Calculated properties

a-Ge$_{0.28}$As$_{0.25}$Se$_{0.47}$ by r2SCAN+rVV10 (remark: a learned potential made the glass) => dens. 4.478 g cm⁻³, Young's modulus of elasticity 20.3 GPa, average coordination number 2.79, average bond distance 2.427 Å, formation energy E$_f$ -0.0955 eV/atom